Calculated properties

According to r2SCAN+rVV10, K5InSe4 (Pmn21) has a magnetic moment per atom of 0.00 μB per atom. At the r2SCAN+U level, ZnNiGe2O6 (R3) shows a magnetic moment per atom of 0.00 μB per atom.